Simulation summary

According to r2SCAN+rVV10, orthorhombic Ca2ZrTe4 in Pbam, no. 55 has a density of 5.02 g/cm³ and a cohesive energy of 4.37 eV/atom. According to DFT-PBEsol, tetragonal MgZn2Te3O12 in P4/m, no. 83 has a density of 4.81 g/cm³ and an energy above competing phases of 65 meV/atom.